Simulation summary

[PET-OMat-S (machine-learned potential)] triclinic Mg2Zn4Se5S (P1, no. 1): volume = 24.1 Å³/atom
[TM] orthorhombic YNiLi (Pmma, no. 51): volume = 20.1 Å³/atom